- non-polar Pbcn phase of HfO$_2$ with 6.25% of the cations replaced by Al and 6.25% by Ta, epitaxial constraint: polar phase (001), biaxial strain -2%, orientation of lowest energy for this phase, 1 SQS, Hf$_{28}$Al$_2$Ta$_2$O$_{64}$: HSE06 on r²SCAN+rVV10 geometries (remark: not checked against measurements) energy relative to the polar Pca21 film -80.1 meV per formula unit
- β-Si$_3$N$_4$(0001) surface terminated with 6.0 NH$_2$ and 6.0 NH per nm², band of the antisymmetric Si-N stretch of N bonded to Hf and two Si (one mode per cell) at the reacting site after the step N-H* + N-HfCl3* → (N)2HfCl2* + HCl (earlier: HfCl4 binds at N-H and loses Cl as HCl), 1.5 nm² per periodic cell: rev-vdW-DF2 (remark: such values missed their lab check in r2SCAN+rVV10; the product may have lower forms) harmonic wavenumber 1072 cm-1
- Si-rich a-SiN:H with 13 at.% H (Si$_{52}$N$_{56}$H$_{16}$ model), reaction Si-Si + HCl → Si-Cl + H-Si of one molecule with one Si-Si bond, attack on one representative Si center with 1 H, 2 N and 1 Si neighbors, breaking its 2.41 Å bond to Si with 3 N and 1 Si neighbors at 107°, 110° and 111° to that bond: rev-vdW-DF2 on r²SCAN+rVV10 geometries (remark: the same calculation in r2SCAN+rVV10 missed its lab check on reaction energies; the glass is a bond-switching model) reaction energy (from the free gas and the empty glass, negative if favourable) 0.48 eV
- O_i near the Al$_2$O$_3$/Al$_{0.25}$Ga$_{0.75}$N(0001) interface, 0.5 Å into the Al0.25Ga0.75N from interface 1, the Ga face, (0001), of Al0.25Ga0.75N against Al2O3, bonded to 1 Al + 3 Ga at charge +2, bonded to 1 Al + 2 Ga at charge -2: DFT (r2SCAN) (remark: one site in one model; shallow levels aren't counted; includes a wider rearrangement of the stack; the defect moves or rebonds away from this site; its depth differs with its charge) stable charge with the Fermi level at the VBM of Al0.25Ga0.75N 2 e, stable charge with the Fermi level at the CBM of Al0.25Ga0.75N -2 e
- zinc-blende Si$_{0.5}$Ge$_{0.5}$, Cr$_{\mathrm{Si}}$ defect, an ordered alloy, charge -1, spin 3/2, about C3v symmetry, nucleus: Si with 4 Ge at 2.40 to 2.41 Å, 3.91 Å from the atom with the most spin, mean of 6 alike: hybrid DFT (HSE06) (remark: may be spin-contaminated; the isotropic part lacks core polarization) isotropic ²⁹Si hyperfine coupling a -3.41 MHz, axial ²⁹Si hyperfine coupling b (A∥ = a + 2b) 0.41 MHz
- N_O near the a-SiO$_2$/a-InGaZnO$_4$ interface, 1.3 Å into the a-InGaZnO$_4$ from interface 1: hybrid DFT (HSE06) (remark: one site in one model; one charge is only metastable; the glass itself may hold the carrier; includes a wider rearrangement of the stack; a lower state of another sort isn't counted; an unsure charge correction; its depth differs with its charge; this method missed its lab check) transition level above valence band of amorphous InGaZnO4 (+6/+5) -0.57 eV
- an O vacancy near the interface of orthorhombic HfO2(100) on amorphous Al2O3, 4.2 Å into the amorphous Al2O3 from interface 1, at a site bonded to 3 Al: TASK (remark: one site in one model; a metastable level in HSE06; the same calculation in HSE06 missed its lab check) transition level above valence band of orthorhombic HfO2 (+1/0) 3.44 eV
- HfO2 [Pca21], Ti on Hf's site next to a vacancy of O, charge -1, spin 1/2, on the O site with 4 Hf at a mean 2.18 Å, about C1 symmetry, nucleus: O with 3 Hf at 2.09 to 2.25 Å and 1 Ti at 2.13 Å, 2.13 Å from the atom with the most spin: r²SCAN on HSE06 geometries (remark: the electron may be partly the host's own) quadrupole coupling eQVzz/h of ¹⁷O -1.21 MHz, net spin on the atom (in its Voronoi cell) 0.029 electrons